Calculated properties

TiCl4* → TiCl3* + Cl* on Si-terminated TiSi(210) (b < c < a)
functional: RPBE//rev-vdW-DF2
remark: this method puts whole depositions too far uphill
energy change of the surface reaction, each species adsorbed on its own: -0.27 eV